DFT results

a learned potential, quasi-harmonic to first order, on a structure that the potential relaxed and DFT didn't run on Fe3Co2B4 in #71 finished: thermal expansion along c at 300 K by a learned potential = 14.2 10⁻⁶/K
r2SCAN, from the optical spectrum run on CuAl in #221 finished: plasma energy of the free electrons = 7.34 eV
r2SCAN run on α-ThC2 in C2/c finished: net moment = 0.00 μB per atom
a learned potential, quasi-harmonic to first order, on a structure that the potential relaxed and DFT didn't run on Zr3W2Al3B in #193 finished: thermal expansion along c at 300 K by a learned potential = 4.4 10⁻⁶/K
r2SCAN run on CsTlWO4 in #2 finished: density = 6.84 g/cm³, energy above competing phases = 1 meV/atom, cohesive energy = 5.22 eV/atom
PBEsol run on Cu2Sb in #139 finished: phonon-limited resistivity at 300 K along the best direction = 10.45 μΩ cm, ratio of the highest to the lowest resistivity by direction = 1.34, phonon-limited resistivity at 77 K by Ziman's formula = 2.24 μΩ cm, rise of the phonon-limited resistivity with temperature at 300 K = 0.35 % per K, Drude lifetime of the electrons at 300 K = 9.1 fs, plasma energy in PBEsol = 6.88 eV
r2SCAN run on YRh2Pb in #225 finished: largest atomic moment = 0.41 μB, magnetisation = 0.13 T, size of the spin polarisation at Fermi level = 26 %, lead of parallel spins over the best other order = 16 meV per magnetic atom
r2SCAN run on LiNbO3-type ZnTiO3 in R3c finished: electronic permittivity = 5.52, lowest optical vibration at Γ = 127 cm⁻¹, highest vibration at Γ, with the longitudinal shift = 790 cm⁻¹, mean frequency of the polar vibrations = 206 cm⁻¹
r2SCAN run on PdPtGa4 in #123 finished: energy of formation = -0.53 eV per atom
r2SCAN run on β-Li3PO4 finished: net moment = 0.00 μB per atom
r2SCAN+rVV10 run on PdTe2 in #164 finished: density = 8.18 g/cm³, cohesive energy = 3.50 eV/atom, states at Fermi level = 0.477 per eV per atom [expt.: density = 8.3 g/cm³ (Cd(OH)2 (C6) type, single crystal, X-ray density)]
r2SCAN run on MgAl2Te2S2 in #164 finished: net moment = 0.00 μB per atom